First-principles data

We ran HSE06 on the Rb₃CrF₇ (100) surface (space group #127) (terminated by Rb over F, from the bulk band edges) and found that its EA is 4.8 eV. We ran HSE06 on the Ge₃SeS₂ (001) surface (space group #11) (terminated by S over Ge, from the bulk band edges) and found that its EA is 4.3 eV. Experiment gives Ti5Si3 (P63/mcm) a work function of 3.71 eV. When the (110) face of pentatitanium trisilicide (Ti₅Si₃) (space group #140) (terminated by Si over Ti₄Si₂) is calculated with r2SCAN, the vacuum work function is 4.5 eV. We ran r2SCAN on HfTiN (space group #65) and found that its theoretical energy gap is 0.0 eV. We ran r2SCAN on the LaRhSn₂ (001) surface (space group #63) (terminated by a half layer of LaSn₂ over Sn) and found that its isotropic surface stress f (tensile positive) is 1.4 N/m. When the Nb₂CS MAX phase (0001) surface (terminated by a half layer of S over Nb) is calculated with r2SCAN, the isotropic surface stress f (tensile positive) is 2.7 N/m. We ran r2SCAN on the Ta₉VO₂₅ (120) surface (space group #82) (terminated by O over O, O and O) and found that its theoretical surface gap is 0.00 eV. When ThH2I2 (space group R-3m) is calculated with r²SCAN+rVV10, the exfoliation energy normalised by in-plane area is 10.7 meV Å⁻², the E_exf is 29 meV atom⁻¹, the exfoliation energy E_exf referenced to a more stable stacking sequence is 16.1 meV Å⁻² and the monolayer E_vac − E_VBM is 6.41 eV. When a neutral Ge vacancy in YNiGe3 (space group Cmmm) (site 4j at 0 0.06 0.5, Ge-rich) is calculated with r2SCAN (remark: ends as Ni on Ge's site beside a vacancy of Ni), the formation energy before geometry optimization is 2.34 eV and the change in net magnetisation is 0.0 μB. We ran r2SCAN on an isolated Ag solute atom in Mn5Si3-type Zr₅Si₃ (space group #193) (remark: it replaces Si; with a chemical potential of -1.84 eV for the replaced atom) and found that its enthalpy of dissolution of the solute from its elemental form is 0.88 eV. We ran r²SCAN+rVV10 on TlReOCl₄ (space group #12) and found that its E above hull is 13 meV atom⁻¹, its cohesive energy E_c is 3.85 eV/atom, its calculated density is 5.75 g/cc and its DFT+SOC formation energy is -1.182 eV/atom. When antisite silver on the copper sublattice in AgCu₂NbSe₄ (space group #111) (in the growth that favours it most) is calculated with r²SCAN+rVV10 with HSE06 band edges, the charge-state 0 formation energy (E_F at the VB maximum) is 0.16 eV. We ran HSE06 on the SrCaYBiO₆ (001) surface (space group #2) (terminated by 2 O over YBi, from the bulk band edges) and found that its IP is 6.7 eV. We ran r²SCAN+rVV10 on a neutral vacant cadmium site in ordered Hg₀.₁₂₅Cd₀.₈₇₅Te (space group #216) (site 24g at 0.0 0.25 0.25, Cd-rich) and found that its formation enthalpy is 2.6 eV. When the (001) face of strontium thioaluminate (SrAl₂S₄) (space group #70) (terminated by a half layer of Sr over S, from the bulk band edges) is calculated with r2SCAN, the IP is 4.8 eV. We ran r²SCAN with HSE06 band edges on hydrogen at an interstitial site in hexagonal yttrium oxide (space group #164) (in the growth that favours it most) and found that its defect formation energy at mid-gap is 1.53 eV. We ran r²SCAN+rVV10 with HSE06 band edges on an antimony-on-tin substitution in ZrSnS₃ (space group #62) (remark: further charges may be stable) and found that its number of unpaired spins in charge state +1 is 0.00 and its number of unpaired spins in charge state 0 is 1. When O vacancy in NaTa3O8 (space group Ibam) (site 16k at 0.19 0.36 0.3) is calculated with HSE06 (remark: further charges may be stable), the (2+/+) defect level above the top of the valence band is 3.69 eV and the (2+/+) defect level below the bottom of the conduction band is 0.54 eV. When the GaNb₃O₉ (110) surface (space group #26) (terminated by 2 O over Ga and O, from the bulk band edges) is calculated with r2SCAN, the EA is 4.7 eV. When a nitrogen-on-sulfur substitution in Mg₅CdS₆ (space group #12) (site 8j at 0.24 0.17 0.25) is calculated with r²SCAN with HSE06 band edges, the number of unpaired spins in charge state +1 is 0.00, the number of unpaired spins in charge state 0 is 1 and the number of unpaired spins in charge state -1 is 0.00. We ran r²SCAN+rVV10 on a neutral vacant sulfur site in BaPdS₂ (space group #63) (S-rich) and found that its formation energy before geometry optimization is 2.68 eV and its change in net magnetisation is 0.0 μB. We ran r2SCAN on a vacancy of B next to a vacancy of N in BN (space group F-43m) and found that its (2+/+) defect level above the top of the valence band is 0.64 eV, its (+/0) defect level above the top of the valence band is 1.32 eV, its (0/-) defect level above the top of the valence band is 1.67 eV and its (-/2-) defect level above the top of the valence band is 2.43 eV. We ran r2SCAN on SrZrN₂ (space group #166) and found that its theoretical energy gap is 0.6 eV. When the Sr₃Ti₂O₅F₄ (101) surface (space group #139) (terminated by a half layer of Sr over O, from the bulk band edges) is calculated with r2SCAN, the IP is 4.6 eV. When interstitial Si in BaSi4O9 (space group P-6c2) is calculated with r²SCAN with HSE06 band edges, the (4+/2+) defect level above the top of the valence band is 1.73 eV, the (4+/2+) defect level below the bottom of the conduction band is 4.46 eV, the (2+/+) defect level above the top of the valence band is 2.95 eV, the (2+/+) defect level below the bottom of the conduction band is 3.23 eV, the (+/0) defect level above the top of the valence band is 4.57 eV and the (+/0) defect level below the bottom of the conduction band is 1.61 eV. We ran r2SCAN on the (11-20) surface of La3FeAlS7 (space group P63) (ending in La over La) and found that its isotropic surface stress f (tensile positive) is 0.3 N/m. When a vacant oxygen site in Ca₂SiB₂O₇ (space group #113) (site 8f at 0.08 0.18 0.81) is calculated with HSE06 (remark: further charges may be stable), the (2+/0) defect level above the top of the valence band is 3.65 eV, the (2+/0) defect level below the bottom of the conduction band is 4.08 eV, the (0/-) defect level above the top of the valence band is 6.27 eV, the (0/-) defect level below the bottom of the conduction band is 1.45 eV, the (-/2-) defect level above the top of the valence band is 6.49 eV and the (-/2-) defect level below the bottom of the conduction band is 1.23 eV. We ran HSE06 on a phosphorus-on-silicon substitution in Si₂(CN₂)N₂ (space group #41) and found that its (+/-) defect level above the top of the valence band is 3.82 eV and its (+/-) defect level below the bottom of the conduction band is 1.97 eV. When interstitial germanium diffusion in bulk 2H-tungsten diselenide (space group #194) (neutral charge state, unpaired electrons: 2) is calculated with r2SCAN (remark: r2SCAN's barrier changed by -0.14 eV from the smaller supercell to the larger, so it may not be converged in the cell's size; If the spin changes on the way, to 0 unpaired electrons, the barrier in r2SCAN could be as low as 0.63 eV; If the spin changes on the way, to 0 unpaired electrons, the barrier in HSE06 could be as low as 0.56 eV), the energy barrier for migration within the (0 0 1) plane is 0.78 eV and the 3D migration energy E_m (upper bound) is 2.39 eV. We ran r²SCAN with HSE06 band edges on a fluorine-on-sulfur substitution in zinc-blende beryllium sulfide (space group #216) (in the growth that favours it most) (remark: further charges may be stable) and found that its defect formation energy at mid-gap is 1.53 eV. We ran r2SCAN on Ni21Sn2P6 (space group Fm-3m) and found that its average volume per atom is 11 A^3/atom. We ran r²SCAN+rVV10 on the alpha-mercuric iodide (113) surface (space group #137) (terminated by I over Hg, from the bulk band edges) and found that its EA is 4.9 eV.